| formula | space group | system | theory | result |
|---|---|---|---|---|
| Zr₂AgNi₃In₂ | P4̄m2 | -1.5% uniaxial strain along [001] | LDA | density of states N(E) averaged over approximately EF ± 0.2 eV 0.675 states/eV per atom |
| ScPt₆Ga | P4/mmm | - | r²SCAN | density of states N(E) averaged over approximately EF ± 0.2 eV 0.626 states/eV per atom; Hill shear modulus 82.01 GPa; Young's modulus (Voigt–Reuss–Hill average) 219.8 GPa; elastic constant C11 307.9 GPa; elastic constant C12 188.1 GPa; elastic constant C13 189.1 GPa |
| Sr₂PtAg | R3m | - | r²SCAN | density of states N(E) averaged over approximately EF ± 0.2 eV 0.638 states/eV per atom |
| In4NAs3 | P3m1 | - | v2-sregTM | density of states N(E) averaged over approximately EF ± 0.2 eV 0.084 states/eV per atom |
| Mg₇Sn | Fm3̄m | +3% biaxial strain in the (001) plane, other dimensions held | HSEsol | density of states N(E) averaged over approximately EF ± 0.2 eV 0.314 states/eV per atom |
| Ag2Sn | Cmcm | on the lattice of Ag2Al | LDA (VWN) | density of states N(E) averaged over approximately EF ± 0.2 eV 0.233 states/eV per atom |
| Hf₄RuAlC₂ | P6̄m2 | - | LDA | density of states N(E) averaged over approximately EF ± 0.2 eV 0.535 states/eV per atom |
| Cu₆BiSn | P6̄m2 | - | r²SCAN | density of states N(E) averaged over approximately EF ± 0.2 eV 0.267 states/eV per atom |